When the reaction O-H* + O-Fe(C5H5)* → (O)2Fe* + CpH (later ligand exchange; following O-H* + FeCp2 → O-Fe(C5H5)* + CpH; the grafted Fe is bonded to one O and one OH of the surface) on amorphous SiO2 with 4.1 OH per nm² (1.45 nm² cell) is calculated with transition-state theory on ωB97M-V//r2SCAN+rVV10 (remark: r2SCAN+rVV10 missed its lab check on barriers; a spin crossing wasn't calculated; a structure isn't fully relaxed; its electronic state is in doubt; may be largely strain; one patch of a glass that a learned potential made; the path was followed in a higher electronic state), the log10 of k in 1/s for the activated step at a temperature of 100 °C is -13.4, the log10 of k in 1/s for the activated step at a temperature of 200 °C is -8.0, the log10 of k in 1/s for the activated step at a temperature of 300 °C is -4.5 and the log10 of k in 1/s for the activated step at a temperature of 400 °C is -2.0.